| Formula | System | Method | Remark | Adsorption energy of the reactant before it reacts (negative values mean binding) [eV] |
|---|---|---|---|---|
| hydroxylated α-cristobalite SiO2(101) with 4.9 single silanols per nm² | reaction Hf-O-H* + ZrCl4 → Hf-O-ZrCl3* + HCl (next cycle's ligand exchange; following O-H* + HfCl4 → O-HfCl3* + HCl and then O-HfCl3* + H2O → O-HfCl2(OH)* + HCl and then O-HfCl2(OH)* + H2O → O-HfCl(OH)2* + HCl and then O-HfCl(OH)2* + H2O → O-Hf(OH)3* + HCl; the grafted Hf is bonded to one O and one OH of the surface), periodic surface cell, 1.63 nm² | RPBE//r2SCAN+rVV10 | not checked against measurements | -0.62 |